DFT results

We ran HSE06 hybrid DFT on the F_O–Nb_Hf complex in m-HfO₂ (in its lowest form at each charge) (remark: the pair may not be bound; not checked against measurements) and found that its E_f(strained) − E_f(unstrained) for q = +2 at EF = E_VBM, hydrostatic ΔV/V0 = -1.5% is -69 meV, its E_f(strained) − E_f(unstrained) for q = +2 at EF = E_VBM, hydrostatic ΔV/V0 = +1.5% is 30 meV, its formation enthalpy change of the defect in charge state +2 with -2% equibiaxial strain in the (001) plane, Fermi energy at the valence-band edge is -330 meV, its formation enthalpy change of the defect in charge state +2 with +2% equibiaxial strain in the (001) plane, Fermi energy at the valence-band edge is 167 meV, its formation energy relative to the unstrained crystal at -1% strain under [100] uniaxial stress, charge +2, Fermi energy at the valence band edge is -93 meV and its formation energy relative to the unstrained crystal at +1% strain under [100] uniaxial stress, charge +2, Fermi energy at the valence band edge is 86 meV. We ran HSE06 hybrid DFT on Sc on Al's site next to interstitial N in wurtzite AlN [P63mc] (in its lowest form at each charge) (remark: not checked against measurements) and found that its E_f(strained) − E_f(unstrained) for q = -1 at EF = E_VBM, hydrostatic ΔV/V0 = -1.5% is 334 meV, its E_f(strained) − E_f(unstrained) for q = -1 at EF = E_VBM, hydrostatic ΔV/V0 = +1.5% is -326 meV, its formation enthalpy change of the defect in charge state -1 with -2% equibiaxial strain in the (001) plane, Fermi energy at the valence-band edge is 1144 meV, its formation enthalpy change of the defect in charge state -1 with +2% equibiaxial strain in the (001) plane, Fermi energy at the valence-band edge is -1111 meV, its E_form(ε = -1%) − E_form(ε = 0), uniaxial σ ∥ [100], q = -1, EF = EV, lowest-energy orientation is 200 meV and its E_form(ε = +1%) − E_form(ε = 0), uniaxial σ ∥ [100], q = -1, EF = EV, lowest-energy orientation is -209 meV.